DFT results

NbMoN in P3m1, trigonal, Pb-for-Nb substitution, 1 out of 9 by PBEsol -> ΔE_sub 3.54 eV
Zn3SSe2 in Cc, monoclinic, Cl-for-S substitution, 1 out of 6 by r2SCAN (remark: doubtful) -> ΔE_sub 1.93 eV
4H(b)-TaSe2, Cu-for-Ta substitution (site 2 of 2), 1 out of 12 by r²SCAN+D3(BJ) -> ΔE_sub 3.63 eV
Si7C3Ge4 in P1, triclinic, Ga-for-Si substitution (site 6 of 7), 1 out of 14 by PBEsol -> ΔE_sub -0.09 eV